Simulation summary

According to r2SCAN+rVV10 with HSE06 band edges, Te on Mo's site in 3R-MoTe2 (R3m) (remark: further charges may be stable) has a ZPL of the conduction-band-to-defect transition (initial charge state 0) of 0.67 eV, a Franck-Condon shift dFC for capture of an electron by a center of charge 0 of 0.05 eV, a luminescence peak if a centre of charge 0 captures an electron radiatively of 0.62 eV and an emission FWHM at 300 K for electron capture in charge state 0 of 0.12 eV. According to DD-RSH-CAM, a copper interstitial defect in Pb2ZrTiO6 (lead zirconium titanium oxide) (R3m) has a zero-phonon line for hole capture in charge state +1 of 3.01 eV, a Franck–Condon relaxation energy on hole trapping by the +1 charge state of 1.37 eV, an Eem (radiative h⁺ capture, initial charge +1) of 1.64 eV and an emission linewidth at 300 K for hole capture by the +1 charge state of 0.72 eV.